Computed values

V_Hf (q = 0) (next to 2 C and 4 N) in Nb2Hf2CN3 (P4/mmm) (32-atom cell) was studied in DFT (r2SCAN), where its density of states within about 0.4 eV of the Fermi level equals 0.287 states/eV per atom. Within DFT (r2SCAN), Zn_In (q = 0) (site 1 of 3) in In4Zn3La2Mg (P-4m2) (30-atom cell) is found to have a density of states within about 0.4 eV of the Fermi level of 0.343 states/eV per atom. SnMg4Sr2Ge3 (P-4m2) was studied in optB86b-vdW, where its density of states within about 0.4 eV of the Fermi level equals 0.223 states/eV per atom. V_Au (q = 0) (site 3 of 3) in Zn3Au4MgBa2 (P-4m2) (30-atom cell) was studied in hybrid DFT (HSE06), where its density of states within about 0.4 eV of the Fermi level equals 0.428 states/eV per atom. LaZnGa3 (I4mm) was studied in WC, where its density of states within about 0.4 eV of the Fermi level equals 0.270 states/eV per atom. Within rMS-RPBEl, Pd2VTa (P4mm) (remark: doubtful: the cells may be in different spin or electronic states, so their differences needn't come from the stated change) is found to have a density of states within about 0.4 eV of the Fermi level of 0.718 states/eV per atom. Within AM05, RuIrO4 (P21/c) is found to have a density of states within about 0.4 eV of the Fermi level of 0.574 states/eV per atom. Within TM, IrZr6Sb2 (P-62m) is found to have a density of states within about 0.4 eV of the Fermi level of 0.776 states/eV per atom. Within DFT (LDA), Sr2PtNSb (P4/mmm) is found to have a density of states within about 0.4 eV of the Fermi level of 0.310 states/eV per atom. PbHfMg2 (P4/mmm) was studied in hybrid DFT (HSE06), where its density of states within about 0.4 eV of the Fermi level equals 0.395 states/eV per atom. Hf_W in Co2CrW (P4/mmm) (1 in 8) was studied in rev-vdW-DF2, where its density of states within about 0.4 eV of the Fermi level equals 0.976 states/eV per atom. P_O in Cu3YO4 (Pm-3n) (1 in 16) was studied in WC, where its density of states within about 0.4 eV of the Fermi level equals 0.389 states/eV per atom. Within r²SCAN+rVV10, V_Cu (q = 0) in Cu3Ba4O6Se (Im-3m) (28-atom cell) (remark: doubtful: the average over energy may be far from the value at the Fermi level itself, and can even change the other way) is found to have a density of states within about 0.4 eV of the Fermi level of 0.298 states/eV per atom. Au_Pt (site 1 of 4) in AgPt2 (P3) (1 in 24) was studied in hybrid DFT (HSE06), where its density of states within about 0.4 eV of the Fermi level equals 0.555 states/eV per atom. Ir substituting for Co in Sc4CoAl3 (P4/mmm) (1 in 4) was studied in DFT (r2SCAN), where its density of states within about 0.4 eV of the Fermi level equals 0.396 states/eV per atom, its spin polarisation near the Fermi level equals 16.64 %, its net spin moment of the cell equals 2.539 μB and its largest spin moment on one atom equals 1.536 μB. Within hybrid DFT (HSE06), AlAg6 (R-3) is found to have a density of states within about 0.4 eV of the Fermi level of 0.240 states/eV per atom. Within HISS, Pt_Ag in Cu6Ag (R-3) (1 in 4) is found to have a density of states within about 0.4 eV of the Fermi level of 0.227 states/eV per atom. Cd_Co in Heusler AlCo2Nb (Fm-3m) (25% Cd) was studied in GAM, where its density of states within about 0.4 eV of the Fermi level equals 0.671 states/eV per atom, its spin polarisation near the Fermi level equals -15.60 %, its net spin moment of the cell equals 3.008 μB and its largest spin moment on one atom equals 1.383 μB. Within r²SCAN+rVV10, C_i (q = 0) in Ru2CaP2 (I4/mmm) (25-atom cell) is found to have a density of states within about 0.4 eV of the Fermi level of 0.324 states/eV per atom. La3ScO (R-3m) was studied in DFT (LDA), where its density of states within about 0.4 eV of the Fermi level equals 0.971 states/eV per atom. Ti5WC4Si2 (P3m1) was studied in AM05, where its density of states within about 0.4 eV of the Fermi level equals 0.304 states/eV per atom. V5Ta (P2/m) was studied in DFT (PBEsol), where its density of states within about 0.4 eV of the Fermi level equals 1.567 states/eV per atom. Within mBEEF, Ag_V in CsCl-type RuV (1 in 16) is found to have a density of states within about 0.4 eV of the Fermi level of 1.197 states/eV per atom. A neutral Ni vacancy in Ni4AuIn (F-43m) (24-atom cell) was studied in hybrid DFT (HSE06), where its density of states within about 0.4 eV of the Fermi level equals 0.322 states/eV per atom and its largest spin moment on one atom equals 0.713 μB.